α-cristobalite SiO2(101) surface with 4.9 single silanol groups per nm², gain peak (mostly the O-H stretch of hydrogen-bonded OH bonded to Si) in the infrared difference spectrum (after less before, reacting groups only, field normal to the surface, 20 cm-1 line width) of the step O-Ru(C5H5)* + HCOOH → O-Ru(O2CH)* + CpH (earlier: RuCp2 binds at O-H and loses Cp as CpH), 1.6 nm² cell by r²SCAN+rVV10 (remark: such values missed their lab check in r2SCAN+rVV10; the product may have lower forms) => harmonic vibrational frequency 3470 cm^-1